DFT results

Calculations on an ordered monolayer of the carboxylic acid C12H22O2 (R-COOH → RCOO* + H*, R = undec-10-enyl, H* on a surface anion) on unmodified GaN (10-10) surface (3.04 × 10¹⁴ molecules/cm², 1 per cell) with optB88-vdW on rev-vdW-DF2 geometries (remark: this kind of calculation missed its lab check; such changes were mostly too negative) yield a work function change upon coating (vacuum level shift, no band bending) of -1.12 eV.